DFT results

Formula; Space group; Theory; Remark; Formation energy from the elements [eV per atom]; lab value
Ti3MoSi2; Cmmm, No. 65; DFT-PBEsol; -; -0.62; -
Hg3Sn2Se2Te3; R3m, No. 160; DFT-PBEsol; -; -0.19; -
LiMgInO3; Imm2, No. 44; DFT-PBEsol; -; -2.14; -
Li2BaBiP; I4mm; MS-PBEl; -; -0.74; -
Ba4BiTe2I; I4/mmm, No. 139; MS-PBEl; -; -1.66; -
cubic antiperovskite K3OI; -; TM; -; -1.37; -
MgYScHfO6; R3, No. 146; SevenNet-0 (machine-learned potential); -; -3.37; -
MgCuGa; I4mm; DFT-PBEsol; -; -0.10; -
MoCuNi2; I-4m2; DFT (LDA); doubtful: it includes the strain energy of another functional's geometry; 0.11; -
Ga5N2As3; Imm2; rev-vdW-DF2; doubtful: it includes the strain energy of another functional's geometry; -0.20; -
MgZn2WO6; R3, No. 146; DFT-PBEsol; -; -2.02; -
AgGaSe2; P4_2/m, No. 84; r2SCAN+D3(BJ)+SOC; -; -0.40; AgGaSe2 (I-42d): formation enthalpy = -239.4 kJ/mol (298 K, EMF)